DFT results

Task: estimate the r2SCAN+rVV10 result for the band of the antisymmetric B-H stretch of BH2 bonded to Si (one mode per cell) at the reacting site after the step BH3(g) → BH2* + H* (at the two atoms of one dimer (bare Si and bare Si)) on Si(001)-2×1 surface without adsorbates (in-plane cell area of 2.4 nm²) (remark: the product may have lower forms).
Answer: mean length of the stretching bonds 1.194 Å and Cartesian force constant between the bond's two atoms (along the bond) 22.2 eV/Å²

Q: What does GGA-PBEsol give for the band of the O-H stretch of OH bonded to Si (2 modes per cell) at the reacting site before the step O-H* + SiMe2(NMe2)2 → O-SiMe(NMe2)2* + CH4 on OH-terminated α-cristobalite SiO2(101) with 4.9 single Si-OH groups per nm² (in-plane cell area of 1.6 nm²)?
A: The mean length of the stretching bonds is 0.979 Å.